DFT results

NbRe₂Rh₅ intermetallic (space group Pmmn, No. 59), (011) surface plane by r2SCAN meta-GGA => work function φ 4.8 eV
palladium ditelluride (space group Pa-3, No. 205) by r2SCAN meta-GGA => modulus of rigidity 25 GPa, Young's modulus 67 GPa
tungsten iridium silicide (WIr₃Si₄) (space group P2₁/m, No. 11) by r2SCAN meta-GGA => ρ 12.84 g/cm3, atomization energy per atom 6.59 eV per atom, DOS at the Fermi level 0.328 per eV per atom
yttrium titanium technetium oxide (Y₈Ti₅Tc₃O₂₈) (space group R-3m, No. 166) by r²SCAN+U => atomic volume 12 A^3/atom
Nb₆NiCu intermetallic (space group Pm-3, No. 200) by r2SCAN meta-GGA => bulk modulus B_0 185 GPa
NaAgSiF₆ (space group Pnma, No. 62) by r2SCAN meta-GGA => magnetization M 0.0 μB/atom
rubidium copper palladium sulfide (Rb₂CuPd₂S₄) (space group Fmmm, No. 69) by r²SCAN+rVV10 => spin-spiral energy gain over the lowest collinear state 0.0 meV per magnetic atom, fractional lowering of the spin-twist energy by competing exchange 50 %, angular deviation δθ from collinearity for the nearest twisted spin pair in the magnetic spiral 0.00 degrees, turn angle per unit length of the magnetic spiral 0 ° per nm
zirconium tungsten selenide (ZrWSe₄) (space group P312, No. 149) by r²SCAN+rVV10 => atomic volume 24 A^3/atom
ScCd₂Sn intermetallic (space group P4/mmm, No. 123), (112) surface plane by r²SCAN+rVV10 => work function φ 3.9 eV
ordered K₀.₇₅Na₀.₂₅AgNO₃F (space group P1, No. 1) by r2SCAN meta-GGA => enthalpy of formation -1.1 eV per atom
Ta3Cr (space group Pm-3n) by r2SCAN meta-GGA => maximum local moment m_max 2.50 Bohr magnetons, J_s 0.00 T, spin polarization ratio at the Fermi energy (absolute value) 0.00 %, energy advantage of parallel spin alignment over the best alternative arrangement -13 meV per magnetic atom
yttrium platinum chromium oxide (YPtCrO₅) (space group P2₁/c, No. 14) by r²SCAN+U => maximum local moment m_max 2.37 Bohr magnetons, J_s 0.00 T, energy advantage of parallel spin alignment over the best alternative arrangement -7 meV per magnetic atom
La₂CuIn intermetallic (space group Fm-3m, No. 225) by DFT (PBEsol) => modulus of rigidity 11 GPa, Young's modulus 32 GPa
Sb₂SiSe₇ (space group P1, No. 1) by r²SCAN+rVV10 => enthalpy of formation -0.3 eV per atom
scandium titanium tantalum boride (ScTiTa₂B₈) (space group Pmmm, No. 47), (112) surface plane by r2SCAN meta-GGA => work function φ 4.4 eV
ordered Ti₂MnIn₀.₅Al₀.₅(100) surface (space group P-4m2, No. 115) by r2SCAN meta-GGA => surface energy 1.8 J m-2
Y2ScSi2 (space group P4/mbm) by r2SCAN meta-GGA => maximum local moment m_max 0.16 Bohr magnetons, J_s 0.06 T, spin polarization ratio at the Fermi energy (absolute value) 0.00 %, energy advantage of parallel spin alignment over the best alternative arrangement 7 meV per magnetic atom
rubidium thallium indium oxide (Rb₂TlInO₄) (space group I-4, No. 82) by DD-r²SCANH with spin-orbit coupling => minimum direct energy gap less the fundamental gap with the dielectric-dependent hybrid DD-r²SCANH 0.00 eV
NaRu(OH)₆ (space group R-3, No. 148) by r²SCAN+rVV10 => atomic volume 9 A^3/atom
V3Se5 (space group P-1) by r²SCAN+rVV10 => ρ 5.69 g/cm3, energy relative to competing phases 2 meV atom⁻¹, atomization energy per atom 4.50 eV per atom, DOS at the Fermi level 0.17 per eV per atom
lithium gallium tin phosphide (LiGaSn₂P₄) (space group I-4, No. 82), (103) surface plane by r2SCAN meta-GGA (remark: may be polar) => surface energy 0.7 J m-2
BaSnRuO5 (space group P-1) by r2SCAN meta-GGA => calculated smallest direct gap 0.44 eV
bismuth gallium tin telluride (Bi₂GaSnTe₆) (space group P-3m1, No. 164) by r²SCAN+rVV10 => atomic volume 34 A^3/atom
vanadium ruthenium silicide (V₂RuSi₆) (space group Fddd, No. 70) by r2SCAN meta-GGA => ρ 5.48 g/cm3, energy relative to competing phases 47 meV atom⁻¹, atomization energy per atom 5.30 eV per atom, DOS at the Fermi level 0.09 per eV per atom
CaCoNi₂ intermetallic (space group R-3m, No. 166) by r2SCAN meta-GGA => magnetization M 0.7 μB/atom
PbGe2O6 (space group P-31m), (10-11) surface by r2SCAN meta-GGA => VBM depth below vacuum 7.6 eV
AuSe (space group C2/m) by r2SCAN meta-GGA => ρ 9.15 g/cm3, energy relative to competing phases -91 meV atom⁻¹, atomization energy per atom 3.09 eV per atom
MgMnNi₄ intermetallic (space group F-43m, No. 216), (100) surface plane by r2SCAN meta-GGA => surface energy 2.0 J m-2
spinel copper thiochromite(311) surface by r2SCAN meta-GGA => surface energy 0.8 J m-2
manganese arsenide (Mn₃As₄) (space group C2/m, No. 12) by r2SCAN meta-GGA => modulus of rigidity 36 GPa, Young's modulus 90 GPa
yttrium aluminum hydride (Y₃AlH₄) (space group P4/mmm, No. 123), (102) surface plane by r2SCAN meta-GGA => surface energy 1.1 J m-2
VB2O4 (space group P21) by r²SCAN+U => bulk modulus B_0 186 GPa